formula & space group & method & states at the Fermi level [per eV per atom] \\
\hline
Hf3RhIr2 & P4/mmm & DFT-r2SCAN & 0.64 \\
VPd$_2$Pt$_3$ & P2$_1$/m & DFT-r2SCAN & 0.88 \\
TaRhCu$_2$ & I-4m2 & DFT-r2SCAN & 0.51 \\
Sc$_2$Hf$_3$Fe$_2$ & C2/m & DFT-r2SCAN & 0.80 \\
Bi$_2$FeSbO$_8$ & Cmmm & r²SCAN+U & 0.22 \\
Ru$_2$InSn & P4/mmm & DFT-r2SCAN & 0.31 \\
Mn$_4$AuZnN$_2$ & Amm2 & DFT-r2SCAN & 0.24 \\
V2MoS6 & C2/m & r²SCAN+rVV10 & 0.27 \\
ZnGa$_3$As$_4$ & I-42m & DFT-r2SCAN & 0.30 \\
La3NiSn3Ge2 & P-62m & DFT-r2SCAN & 0.54 \\
Na$_3$GaNp$_3$S$_8$ & R-3m & DFT-r2SCAN & 0.16 \\
Sr$_2$Zn$_7$Ga & P-4m2 & DFT-r2SCAN & 0.44 \\
Sr$_2$RhIrAl$_4$ & Amm2 & DFT-r2SCAN & 0.45 \\
Ta2WZn & P4/mmm & DFT-r2SCAN & 0.29 \\
LaAuZn$_2$In & I-4m2 & DFT-r2SCAN & 0.68 \\
YZnIn & Imm2 & DFT-r2SCAN & 0.46 \\